Relaxed structures from a DFT study of C substituting for Si at the coincidence interface of tetragonal MoSi2(110) with N-terminated TiN(111)

They can include metastable forms and reference structures, such as a clean host or a free molecule. Learned potentials proposed many of the starting structures, and made any amorphous part.

A periodic cell (CMo26N36Si51Ti27), relaxed in r2SCAN with the first 30 atoms held:
141
Lattice="9.0347 0 0 4.4959 7.8367 0 1.022 0.5919 23.6454" pbc="T T T"
Ti 1.481 0.875 19.153
Ti 4.508 0.895 19.246
Ti 7.517 0.874 19.198
Ti 2.994 3.488 19.2
Ti 5.972 3.499 19.177
Ti 9.009 3.476 19.153
Ti 4.486 6.066 19.177
Ti 10.533 6.091 19.246
Ti 7.482 6.087 19.255
N 4.514 2.606 20.216
N 9.011 5.101 20.225
N 6.029 5.245 20.211
N 12.02 5.245 20.216
N 7.388 7.903 20.225
N 10.524 2.616 20.314
N 10.594 7.89 20.313
N 7.52 2.629 20.369
N 13.536 7.84 20.369
Mo 9.047 1.76 21.849
Si 6.799 3.035 22.034
Si 11.227 3.023 22.005
Si 9.047 4.551 21.963
Si 13.53 7.013 22.034
Si 6.929 8.209 21.963
Si 11.17 8.223 22.036
Mo 4.515 1.828 22.251
Mo 6.718 5.645 22.257
Mo 11.346 5.633 22.251
Si 4.536 4.381 22.397
Si 8.975 6.952 22.472
Si 6.907 0.521 0.711
Si 9.094 1.788 0.656
Mo 6.872 3.102 0.746
Mo 4.589 7.044 0.746
Si 2.351 0.532 0.767
Si 4.614 1.8 0.773
Mo 2.335 3.106 0.819
Si 4.629 4.435 0.822
Si 9.145 4.401 0.767
Si 11.371 5.733 0.773
Mo 9.138 7.046 0.818
Si 6.832 5.711 0.861
Mo 3.484 1.148 3.043
Mo 8 1.155 3.02
Si 5.759 2.464 3.015
Si 10.26 2.463 3.031
Si 7.98 3.748 3.022
Si 3.447 3.751 3.038
Mo 5.726 5.07 3.047
Mo 10.243 5.077 3.043
Si 8.005 6.391 3.046
Si 12.516 6.396 3.015
Si 5.7 7.683 3.022
Si 10.238 7.684 3.05
Si 2.357 0.507 5.297
Si 6.884 0.508 5.294
Si 4.592 1.799 5.296
Si 9.12 1.803 5.271
Mo 2.339 3.109 5.29
Mo 6.865 3.099 5.3
Si 4.601 4.418 5.303
Si 9.126 4.419 5.298
Si 6.837 5.714 5.292
Si 11.359 5.714 5.296
Mo 4.583 7.039 5.3
Mo 9.111 7.031 5.296
Mo 3.452 1.159 7.534
Mo 10.236 5.045 7.535
Mo 5.713 5.063 7.54
Si 7.973 6.372 7.529
Si 10.224 7.676 7.549
Mo 7.988 1.148 7.632
Si 5.713 2.471 7.572
Si 10.246 2.456 7.598
Si 3.439 3.746 7.588
Si 7.974 3.766 7.575
Si 12.5 6.353 7.573
Si 5.713 7.67 7.575
C 7.607 0.928 9.627
Mo 9.085 7.016 9.671
Si 2.431 0.434 9.833
Si 4.604 1.729 9.846
Mo 2.371 3.127 9.841
Mo 6.839 3.09 9.78
Si 4.607 4.423 9.771
Si 9.099 4.52 9.833
Si 6.884 5.742 9.759
Si 11.304 5.761 9.847
Mo 4.562 7.022 9.78
Si 9.169 1.833 10.138
Mo 1.456 0.934 12.074
Mo 9.049 3.425 12.075
Si 3.08 3.537 12.139
Si 6.054 3.503 12.132
Si 4.531 6.134 12.132
Si 9.143 7.051 12.095
N 4.546 2.826 12.972
N 5.881 5.159 12.986
N 12.227 5.163 12.973
N 7.363 2.723 13.114
N 10.753 2.749 13.101
N 9.055 5.384 13.07
N 13.54 7.657 13.114
N 7.656 7.801 13.07
N 10.407 7.781 13.193
Ti 9.027 1.748 14.119
Ti 6.022 1.662 14.238
Ti 11.953 7.021 14.237
Ti 3.055 1.692 14.31
Ti 7.604 4.432 14.277
Ti 10.501 4.433 14.31
Ti 6.108 7.017 14.277
Ti 4.527 4.375 14.465
Ti 8.974 6.948 14.493
N 7.529 0.881 15.437
N 1.505 0.884 15.472
N 4.524 0.904 15.543
N 3.016 3.5 15.522
N 6.018 3.496 15.522
N 9.03 3.491 15.472
N 4.507 6.105 15.522
N 10.55 6.1 15.544
N 7.491 6.093 15.575
Ti 7.504 2.611 16.675
Ti 10.544 2.627 16.662
Ti 6.041 5.252 16.725
Ti 13.512 7.837 16.676
Ti 4.508 2.622 16.753
Ti 12.03 5.232 16.753
Ti 9.027 5.252 16.76
Ti 7.526 7.843 16.76
Ti 10.503 7.837 16.75
N 6.037 1.748 17.946
N 9.012 1.741 17.929
N 2.99 1.753 17.94
N 7.521 4.343 17.932
N 10.523 4.347 17.94
N 5.989 6.989 17.932
N 12.034 6.992 17.945
N 4.502 4.361 17.964
N 9.013 6.973 18.003

A slab (CMo26N36Si51Ti27, net moment 1.3 μB), relaxed in r2SCAN with the first 30 atoms held:
141
Lattice="9.0347 0 0 4.4959 7.8367 0 0 0 35.65" pbc="T T F"
Ti 1.481 0.875 12.351
Ti 4.508 0.895 12.445
Ti 7.517 0.874 12.396
Ti 2.994 3.488 12.399
Ti 5.972 3.499 12.375
Ti 9.009 3.476 12.351
Ti 4.486 6.066 12.375
Ti 10.533 6.091 12.445
Ti 7.482 6.087 12.453
N 2.892 0.066 13.424
N 4.514 2.606 13.414
N 9.011 5.101 13.424
N 6.029 5.245 13.409
N 12.02 5.245 13.414
N 6.098 0.053 13.511
N 10.524 2.616 13.512
N 0.005 0.003 13.567
N 7.52 2.629 13.567
Mo 9.047 1.76 15.047
Si 2.433 0.372 15.161
Si 6.674 0.386 15.235
Si 2.192 3.023 15.203
Si 6.799 3.035 15.232
Si 9.047 4.551 15.161
Si 4.495 7.013 15.232
Mo 4.515 1.828 15.449
Mo 11.346 5.633 15.449
Mo 6.718 5.645 15.455
Si 4.536 4.381 15.595
Si 8.975 6.952 15.67
N 2.998 0.001 6.501
N 6.01 0.002 6.505
N 9.02 0.001 6.502
N 4.497 2.613 6.504
N 7.507 2.613 6.502
N 10.519 2.613 6.5
N 5.995 5.226 6.502
N 9.007 5.226 6.501
N 12.018 5.227 6.504
Ti 2.991 1.741 7.242
Ti 6 1.741 7.247
Ti 9.014 1.741 7.234
Ti 4.49 4.354 7.247
Ti 7.501 4.354 7.242
Ti 10.512 4.355 7.242
Ti 5.989 6.966 7.242
Ti 9 6.966 7.247
Ti 12.01 6.965 7.247
N 1.497 0.873 8.787
N 4.506 0.868 8.789
N 7.514 0.873 8.792
N 2.989 3.485 8.782
N 6.004 3.486 8.78
N 9.016 3.49 8.787
N 4.491 6.099 8.78
N 7.51 6.103 8.783
N 10.509 6.103 8.789
Ti 3.012 0.008 9.9
Ti 6.017 0.006 9.921
Ti 9.022 0 9.893
Ti 4.508 2.617 9.909
Ti 7.507 2.615 9.893
Ti 10.534 2.622 9.878
Ti 6.01 5.234 9.899
Ti 9.019 5.235 9.899
Ti 12.027 5.234 9.909
N 2.994 1.748 11.124
N 6.013 1.745 11.138
N 9.014 1.742 11.129
N 7.511 4.358 11.121
N 10.519 4.354 11.124
N 5.997 6.973 11.121
N 12.019 6.974 11.138
N 4.494 4.357 11.15
N 9.01 6.972 11.154
Si 10.126 2.385 17.5
Si 3.378 1.129 17.616
Si 7.935 1.116 17.558
Si 5.642 2.396 17.617
Mo 7.9 3.698 17.588
Si 10.174 4.994 17.615
Si 12.4 6.327 17.617
Mo 5.619 7.638 17.588
Mo 3.365 3.702 17.665
Si 5.654 5.028 17.668
Si 7.862 6.307 17.709
Mo 10.166 7.641 17.656
Si 2.241 0.445 19.871
Si 6.777 0.445 19.891
Mo 4.519 1.744 19.888
Mo 9.035 1.753 19.866
Si 2.258 3.061 19.883
Si 6.791 3.063 19.857
Si 4.482 4.348 19.89
Si 9.015 4.348 19.87
Mo 6.76 5.668 19.89
Mo 11.276 5.676 19.887
Si 4.517 6.992 19.858
Si 9.039 6.988 19.896
Si 3.395 1.108 22.146
Si 7.926 1.109 22.128
Si 5.632 2.402 22.137
Si 10.152 2.398 22.15
Mo 3.377 3.71 22.144
Mo 7.898 3.71 22.135
Si 10.168 5.02 22.144
Si 7.874 6.314 22.148
Si 12.404 6.315 22.133
Mo 5.63 7.63 22.137
Mo 10.149 7.63 22.147
Si 5.642 5.021 22.162
Si 2.251 0.43 24.428
Si 6.792 0.451 24.379
Mo 4.51 1.768 24.399
Mo 9.04 1.755 24.394
Si 6.772 3.061 24.409
Si 4.496 4.36 24.43
Si 8.991 4.356 24.404
Mo 6.75 5.663 24.401
Mo 11.288 5.662 24.403
Si 4.514 6.98 24.414
Si 9.028 6.983 24.395
Si 2.262 3.06 24.48
Si 3.519 1.033 26.634
Mo 7.872 3.735 26.61
Si 10.13 5.079 26.554
Mo 5.652 7.598 26.623
Mo 10.175 7.637 26.554
Si 7.888 1.094 26.666
Si 10.008 2.287 26.733
Si 5.638 2.416 26.662
Si 5.624 5.02 26.729
Si 7.901 6.321 26.748
Si 12.424 6.339 26.66
Mo 3.358 3.735 26.784
Mo 9.983 3.853 28.641
Si 9.924 6.337 28.629
Mo 2.403 1.654 28.653
C 2.95 3.583 28.738
Si 6.614 6.978 28.845
Si 7.732 4.986 28.856

A slab (CMo26N36Si51Ti27, net moment 0.4 μB), relaxed in r2SCAN with the first 30 atoms held:
141
Lattice="9.0347 0 0 4.4959 7.8367 0 0 0 35.65" pbc="T T F"
Ti 1.481 0.875 12.351
Ti 4.508 0.895 12.445
Ti 7.517 0.874 12.396
Ti 2.994 3.488 12.399
Ti 5.972 3.499 12.375
Ti 9.009 3.476 12.351
Ti 4.486 6.066 12.375
Ti 10.533 6.091 12.445
Ti 7.482 6.087 12.453
N 2.892 0.066 13.424
N 4.514 2.606 13.414
N 9.011 5.101 13.424
N 6.029 5.245 13.409
N 12.02 5.245 13.414
N 6.098 0.053 13.511
N 10.524 2.616 13.512
N 0.005 0.003 13.567
N 7.52 2.629 13.567
Mo 9.047 1.76 15.047
Si 2.433 0.372 15.161
Si 6.674 0.386 15.235
Si 2.192 3.023 15.203
Si 6.799 3.035 15.232
Si 9.047 4.551 15.161
Si 4.495 7.013 15.232
Mo 4.515 1.828 15.449
Mo 11.346 5.633 15.449
Mo 6.718 5.645 15.455
Si 4.536 4.381 15.595
Si 8.975 6.952 15.67
N 2.998 0.001 6.501
N 6.01 0.002 6.505
N 9.02 0.001 6.502
N 4.497 2.613 6.504
N 7.507 2.613 6.502
N 10.519 2.613 6.5
N 5.995 5.226 6.502
N 9.007 5.226 6.501
N 12.018 5.227 6.504
Ti 2.991 1.741 7.242
Ti 6 1.741 7.247
Ti 9.014 1.741 7.234
Ti 4.49 4.354 7.247
Ti 7.501 4.354 7.242
Ti 10.512 4.355 7.242
Ti 5.989 6.966 7.242
Ti 9 6.966 7.247
Ti 12.01 6.965 7.247
N 1.497 0.873 8.787
N 4.506 0.868 8.789
N 7.514 0.873 8.792
N 2.989 3.485 8.783
N 6.004 3.486 8.78
N 9.016 3.49 8.787
N 4.491 6.099 8.78
N 7.51 6.104 8.783
N 10.509 6.103 8.789
Ti 3.012 0.008 9.9
Ti 6.017 0.006 9.921
Ti 9.022 0 9.893
Ti 4.508 2.617 9.909
Ti 7.507 2.615 9.893
Ti 10.534 2.622 9.878
Ti 6.01 5.234 9.899
Ti 9.019 5.235 9.899
Ti 12.027 5.234 9.91
N 2.994 1.748 11.124
N 6.013 1.745 11.138
N 9.014 1.742 11.129
N 7.511 4.358 11.121
N 10.519 4.354 11.124
N 5.997 6.973 11.121
N 12.019 6.974 11.138
N 4.494 4.357 11.151
N 9.01 6.972 11.154
Si 10.126 2.385 17.5
Si 3.378 1.129 17.616
Si 7.935 1.117 17.558
Si 5.642 2.396 17.617
Mo 7.9 3.698 17.589
Si 10.174 4.995 17.614
Si 12.4 6.328 17.616
Mo 5.619 7.639 17.589
Mo 3.365 3.702 17.666
Si 5.654 5.028 17.668
Si 7.862 6.307 17.708
Mo 10.166 7.642 17.657
Si 2.241 0.446 19.87
Si 6.777 0.446 19.889
Mo 4.518 1.745 19.889
Mo 9.035 1.754 19.866
Si 2.257 3.06 19.884
Si 6.79 3.063 19.86
Si 4.481 4.348 19.888
Si 9.014 4.348 19.869
Mo 6.759 5.669 19.891
Mo 11.276 5.676 19.887
Si 4.518 6.993 19.858
Si 9.038 6.989 19.896
Si 3.397 1.109 22.149
Si 7.923 1.111 22.124
Si 5.63 2.401 22.145
Mo 3.377 3.709 22.145
Mo 7.897 3.71 22.137
Si 10.166 5.02 22.139
Si 7.873 6.316 22.146
Si 12.404 6.318 22.129
Mo 5.63 7.631 22.141
Mo 10.149 7.633 22.144
Si 10.15 2.398 22.153
Si 5.64 5.019 22.157
Si 2.256 0.43 24.443
Si 6.795 0.456 24.39
Mo 4.51 1.763 24.412
Mo 9.034 1.761 24.397
Si 6.773 3.061 24.418
Si 4.486 4.351 24.438
Si 8.994 4.36 24.41
Mo 6.753 5.662 24.399
Mo 11.289 5.668 24.383
Si 4.511 6.982 24.406
Si 9.046 6.994 24.377
Si 2.26 3.057 24.462
Mo 7.876 3.774 26.643
Si 10.211 5.086 26.555
Si 7.936 6.341 26.62
Mo 5.657 7.564 26.621
Mo 10.178 7.632 26.558
Si 3.536 1.049 26.726
Si 7.908 1.117 26.718
Si 10.075 2.317 26.666
Si 5.656 2.424 26.674
Mo 3.342 3.721 26.73
Si 5.577 5.003 26.687
Si 12.424 6.333 26.66
C 7.997 5.334 28.355
Mo 2.204 1.514 28.643
Mo 9.739 3.857 28.573
Si 9.806 6.272 28.63
Si 6.733 6.69 28.731
Si 3.132 3.709 29.189

A slab (CMo26N36Si51Ti27, net moment 0.4 μB), relaxed in r2SCAN with the first 30 atoms held:
141
Lattice="9.0347 0 0 4.4959 7.8367 0 0 0 35.65" pbc="T T F"
Ti 1.481 0.875 12.351
Ti 4.508 0.895 12.445
Ti 7.517 0.874 12.396
Ti 2.994 3.488 12.399
Ti 5.972 3.499 12.375
Ti 9.009 3.476 12.351
Ti 4.486 6.066 12.375
Ti 10.533 6.091 12.445
Ti 7.482 6.087 12.453
N 2.892 0.066 13.424
N 4.514 2.606 13.414
N 9.011 5.101 13.424
N 6.029 5.245 13.409
N 12.02 5.245 13.414
N 6.098 0.053 13.511
N 10.524 2.616 13.512
N 0.005 0.003 13.567
N 7.52 2.629 13.567
Mo 9.047 1.76 15.047
Si 2.433 0.372 15.161
Si 6.674 0.386 15.235
Si 2.192 3.023 15.203
Si 6.799 3.035 15.232
Si 9.047 4.551 15.161
Si 4.495 7.013 15.232
Mo 4.515 1.828 15.449
Mo 11.346 5.633 15.449
Mo 6.718 5.645 15.455
Si 4.536 4.381 15.595
Si 8.975 6.952 15.67
N 2.998 0.001 6.501
N 6.01 0.002 6.505
N 9.02 0.001 6.502
N 4.497 2.613 6.504
N 7.507 2.613 6.502
N 10.519 2.613 6.5
N 5.995 5.226 6.502
N 9.007 5.226 6.501
N 12.018 5.227 6.504
Ti 2.991 1.741 7.242
Ti 6 1.741 7.247
Ti 9.014 1.741 7.234
Ti 4.49 4.354 7.247
Ti 7.501 4.354 7.242
Ti 10.512 4.355 7.242
Ti 5.989 6.966 7.242
Ti 9 6.966 7.247
Ti 12.01 6.965 7.247
N 1.497 0.873 8.787
N 4.506 0.868 8.789
N 7.514 0.873 8.792
N 2.989 3.485 8.783
N 6.004 3.486 8.78
N 9.016 3.49 8.787
N 4.491 6.099 8.78
N 7.51 6.104 8.783
N 10.509 6.103 8.789
Ti 3.012 0.008 9.9
Ti 6.017 0.006 9.921
Ti 9.022 0 9.893
Ti 4.508 2.617 9.909
Ti 7.507 2.615 9.893
Ti 10.533 2.622 9.878
Ti 6.01 5.234 9.899
Ti 9.019 5.235 9.899
Ti 12.027 5.234 9.91
N 2.994 1.747 11.124
N 6.013 1.745 11.138
N 9.014 1.742 11.129
N 7.511 4.358 11.121
N 10.519 4.354 11.124
N 5.997 6.973 11.121
N 12.019 6.974 11.139
N 4.494 4.357 11.151
N 9.01 6.972 11.154
Si 10.126 2.385 17.499
Si 3.378 1.129 17.615
Si 7.935 1.116 17.557
Si 5.641 2.395 17.616
Mo 7.901 3.698 17.59
Si 10.174 4.995 17.613
Si 12.4 6.328 17.616
Mo 5.618 7.639 17.591
Mo 3.365 3.702 17.668
Si 5.655 5.029 17.668
Si 7.862 6.308 17.709
Mo 10.165 7.641 17.66
Si 2.241 0.445 19.873
Si 6.775 0.445 19.891
Mo 4.516 1.745 19.892
Mo 9.035 1.752 19.87
Si 2.257 3.059 19.883
Si 6.791 3.063 19.852
Si 4.482 4.349 19.886
Si 9.017 4.349 19.865
Mo 6.759 5.67 19.894
Mo 11.277 5.676 19.891
Si 4.518 6.993 19.86
Si 9.037 6.989 19.899
Si 7.924 1.109 22.128
Si 5.636 2.403 22.128
Si 10.153 2.396 22.147
Mo 7.902 3.716 22.126
Si 10.165 5.023 22.139
Si 12.399 6.315 22.127
Si 3.393 1.106 22.158
Mo 3.379 3.711 22.155
Si 5.641 5.022 22.157
Si 7.873 6.32 22.158
Mo 5.63 7.629 22.152
Mo 10.146 7.63 22.154
Si 6.784 0.447 24.384
Mo 4.524 1.765 24.397
Mo 9.03 1.753 24.395
Si 6.784 3.075 24.359
Si 4.496 4.369 24.433
Si 9.006 4.363 24.383
Mo 6.746 5.665 24.417
Mo 11.272 5.67 24.416
Si 4.49 6.968 24.386
Si 9.004 6.995 24.412
Si 2.238 0.435 24.478
Si 2.26 3.051 24.455
Si 7.911 1.078 26.637
C 4.303 1.596 26.586
Si 5.854 2.533 26.584
Mo 7.915 3.736 26.58
Si 10.127 5.059 26.565
Mo 5.545 7.579 26.623
Mo 10.124 7.684 26.587
Si 10.088 2.267 26.743
Mo 3.406 3.607 26.682
Si 5.601 5.037 26.749
Si 12.383 6.303 26.699
Si 7.879 6.385 26.743
Mo 2.977 1.057 27.899
Si 10.377 6.257 28.606
Mo 10.128 3.847 28.67
Si 7.868 4.868 28.799
Si 6.555 6.738 28.881
Si 3.197 2.993 29.366

A slab (CMo26N36Si51Ti27, net moment 0.7 μB), relaxed in r2SCAN with the first 30 atoms held:
141
Lattice="9.0347 0 0 4.4959 7.8367 0 0 0 35.65" pbc="T T F"
Ti 1.481 0.875 12.351
Ti 4.508 0.895 12.445
Ti 7.517 0.874 12.396
Ti 2.994 3.488 12.399
Ti 5.972 3.499 12.375
Ti 9.009 3.476 12.351
Ti 4.486 6.066 12.375
Ti 10.533 6.091 12.445
Ti 7.482 6.087 12.453
N 2.892 0.066 13.424
N 4.514 2.606 13.414
N 9.011 5.101 13.424
N 6.029 5.245 13.409
N 12.02 5.245 13.414
N 6.098 0.053 13.511
N 10.524 2.616 13.512
N 0.005 0.003 13.567
N 7.52 2.629 13.567
Mo 9.047 1.76 15.047
Si 2.433 0.372 15.161
Si 6.674 0.386 15.235
Si 2.192 3.023 15.203
Si 6.799 3.035 15.232
Si 9.047 4.551 15.161
Si 4.495 7.013 15.232
Mo 4.515 1.828 15.449
Mo 11.346 5.633 15.449
Mo 6.718 5.645 15.455
Si 4.536 4.381 15.595
Si 8.975 6.952 15.67
N 2.998 0.002 6.501
N 6.01 0.002 6.505
N 9.02 0.001 6.502
N 4.497 2.613 6.504
N 7.507 2.613 6.502
N 10.519 2.613 6.5
N 5.995 5.226 6.502
N 9.007 5.226 6.501
N 12.018 5.227 6.504
Ti 2.991 1.741 7.242
Ti 6 1.741 7.247
Ti 9.014 1.741 7.234
Ti 4.49 4.354 7.247
Ti 7.501 4.354 7.242
Ti 10.512 4.355 7.242
Ti 5.989 6.966 7.242
Ti 9 6.966 7.247
Ti 12.01 6.965 7.247
N 1.497 0.873 8.787
N 4.506 0.868 8.789
N 7.514 0.873 8.792
N 2.989 3.485 8.783
N 6.004 3.486 8.78
N 9.016 3.49 8.787
N 4.491 6.099 8.78
N 7.51 6.104 8.783
N 10.509 6.103 8.789
Ti 3.012 0.008 9.9
Ti 6.017 0.006 9.92
Ti 9.022 0 9.893
Ti 4.508 2.617 9.909
Ti 7.507 2.615 9.893
Ti 10.533 2.622 9.878
Ti 6.01 5.234 9.899
Ti 9.019 5.235 9.899
Ti 12.027 5.234 9.91
N 2.994 1.747 11.124
N 6.013 1.745 11.139
N 9.014 1.741 11.129
N 7.511 4.358 11.121
N 10.519 4.354 11.124
N 5.997 6.973 11.121
N 12.019 6.974 11.139
N 4.494 4.357 11.151
N 9.01 6.972 11.155
Si 10.125 2.385 17.5
Si 3.378 1.129 17.613
Si 7.934 1.116 17.557
Si 5.641 2.396 17.615
Mo 7.9 3.698 17.591
Si 10.174 4.995 17.613
Si 12.4 6.328 17.615
Mo 5.618 7.639 17.591
Mo 3.365 3.703 17.668
Si 5.654 5.029 17.668
Si 7.862 6.307 17.709
Mo 10.165 7.641 17.661
Si 2.241 0.445 19.868
Si 6.776 0.445 19.891
Mo 4.517 1.745 19.894
Mo 9.034 1.754 19.871
Si 2.257 3.061 19.881
Si 6.79 3.064 19.854
Si 4.483 4.35 19.89
Si 9.014 4.348 19.868
Mo 6.76 5.668 19.895
Mo 11.276 5.676 19.892
Si 4.517 6.993 19.856
Si 9.039 6.988 19.898
Si 3.399 1.108 22.146
Si 7.918 1.107 22.131
Si 5.632 2.4 22.133
Si 10.151 2.397 22.144
Mo 7.896 3.711 22.138
Si 10.169 5.023 22.141
Si 12.402 6.318 22.127
Mo 5.626 7.63 22.139
Mo 3.381 3.711 22.152
Si 5.641 5.022 22.17
Si 7.874 6.316 22.152
Mo 10.147 7.63 22.156
Si 2.232 0.421 24.401
Si 6.78 0.442 24.427
Mo 9.038 1.745 24.396
Mo 4.511 1.763 24.407
Si 6.773 3.059 24.397
Si 9 4.351 24.361
Mo 6.753 5.671 24.415
Mo 11.303 5.656 24.401
Si 4.511 6.972 24.396
Si 9.029 6.995 24.41
Si 2.277 3.066 24.463
Si 4.501 4.354 24.452
Si 3.433 1 26.543
Si 10.041 5.168 26.481
Si 10.008 2.389 26.636
Mo 7.899 3.756 26.58
Mo 5.627 7.638 26.649
Mo 10.16 7.668 26.58
Si 7.889 1.117 26.707
Si 5.672 2.461 26.688
Mo 3.36 3.664 26.715
Si 5.658 5.017 26.739
Si 12.441 6.302 26.728
Si 7.903 6.338 26.836
C 11.377 5.344 27.987
Si 4.618 1.354 28.592
Mo 2.195 1.51 28.576
Mo 10.194 3.921 28.589
Si 7.812 4.85 28.859
Si 6.684 6.851 28.914

A slab (Mo26N36Si52Ti27), relaxed in r2SCAN with the first 30 atoms held:
141
Lattice="9.0347 0 0 4.4959 7.8367 0 0 0 35.65" pbc="T T F"
Ti 1.481 0.875 12.351
Ti 4.508 0.895 12.445
Ti 7.517 0.874 12.396
Ti 2.994 3.488 12.399
Ti 5.972 3.499 12.375
Ti 9.009 3.476 12.351
Ti 4.486 6.066 12.375
Ti 10.533 6.091 12.445
Ti 7.482 6.087 12.453
N 2.892 0.066 13.424
N 4.514 2.606 13.414
N 9.011 5.101 13.424
N 6.029 5.245 13.409
N 12.02 5.245 13.414
N 6.098 0.053 13.511
N 10.524 2.616 13.512
N 0.005 0.003 13.567
N 7.52 2.629 13.567
Mo 9.047 1.76 15.047
Si 2.433 0.372 15.161
Si 6.674 0.386 15.235
Si 2.192 3.023 15.203
Si 6.799 3.035 15.232
Si 9.047 4.551 15.161
Si 4.495 7.013 15.232
Mo 4.515 1.828 15.449
Mo 11.346 5.633 15.449
Mo 6.718 5.645 15.455
Si 4.536 4.381 15.595
Si 8.975 6.952 15.67
N 2.998 0.001 6.501
N 6.01 0.002 6.505
N 9.02 0.001 6.502
N 4.497 2.613 6.504
N 7.507 2.613 6.502
N 10.519 2.613 6.5
N 5.995 5.226 6.502
N 9.007 5.226 6.501
N 12.018 5.227 6.504
Ti 2.992 1.741 7.241
Ti 6 1.741 7.247
Ti 9.013 1.741 7.234
Ti 4.49 4.354 7.247
Ti 7.501 4.354 7.242
Ti 10.512 4.355 7.242
Ti 5.989 6.966 7.242
Ti 9 6.966 7.247
Ti 12.01 6.965 7.247
N 1.497 0.873 8.787
N 4.506 0.868 8.789
N 7.514 0.873 8.792
N 2.989 3.485 8.783
N 6.004 3.486 8.78
N 9.016 3.49 8.787
N 4.491 6.099 8.78
N 7.51 6.104 8.783
N 10.509 6.103 8.788
Ti 3.012 0.008 9.9
Ti 6.017 0.006 9.921
Ti 9.022 0 9.893
Ti 4.508 2.617 9.909
Ti 7.507 2.615 9.893
Ti 10.533 2.622 9.878
Ti 6.01 5.234 9.899
Ti 9.019 5.235 9.899
Ti 12.027 5.234 9.91
N 2.994 1.747 11.124
N 6.013 1.745 11.139
N 9.014 1.741 11.129
N 7.511 4.358 11.121
N 10.519 4.354 11.124
N 5.997 6.973 11.121
N 12.019 6.974 11.139
N 4.494 4.357 11.151
N 9.01 6.972 11.155
Si 10.126 2.385 17.499
Si 3.379 1.129 17.613
Si 7.934 1.116 17.557
Si 5.643 2.396 17.615
Mo 7.901 3.698 17.59
Si 10.174 4.995 17.613
Si 12.4 6.328 17.615
Mo 5.619 7.639 17.591
Mo 3.366 3.703 17.668
Si 5.655 5.029 17.669
Si 7.863 6.307 17.71
Mo 10.165 7.641 17.661
Si 2.242 0.445 19.867
Si 6.775 0.444 19.89
Mo 4.519 1.746 19.892
Mo 9.035 1.753 19.868
Si 2.259 3.061 19.881
Si 6.791 3.065 19.856
Si 9.015 4.349 19.867
Si 4.486 4.351 19.89
Mo 6.761 5.669 19.894
Mo 11.277 5.676 19.892
Si 4.517 6.991 19.856
Si 9.039 6.988 19.9
Si 3.403 1.109 22.142
Si 7.915 1.104 22.118
Si 5.634 2.402 22.136
Si 10.152 2.4 22.136
Mo 7.897 3.711 22.134
Si 10.17 5.025 22.142
Si 12.401 6.317 22.136
Mo 5.629 7.628 22.134
Mo 3.385 3.713 22.15
Si 5.644 5.021 22.175
Si 7.877 6.315 22.16
Mo 10.147 7.63 22.157
Si 2.25 0.427 24.377
Si 6.775 0.444 24.435
Mo 4.514 1.768 24.411
Mo 9.031 1.75 24.362
Si 2.293 3.081 24.44
Si 6.773 3.062 24.392
Si 9.005 4.364 24.377
Mo 6.757 5.666 24.422
Mo 11.294 5.66 24.411
Si 4.506 6.976 24.392
Si 9.038 6.987 24.428
Si 4.5 4.359 24.482
Si 10.09 2.365 26.501
Si 3.455 0.99 26.555
Mo 7.919 3.723 26.589
Si 10.092 5.131 26.555
Mo 5.649 7.642 26.588
Mo 10.181 7.65 26.614
Si 7.925 1.111 26.697
Si 5.667 2.459 26.694
Mo 3.334 3.684 26.732
Si 12.467 6.317 26.694
Si 5.664 5.034 26.832
Si 7.903 6.331 26.836
Mo 2.08 1.506 28.538
Mo 9.855 3.681 28.538
Si 4.537 1.564 28.619
Si 11.129 5.782 28.619
Si 7.658 4.879 28.882
Si 6.523 6.841 28.882
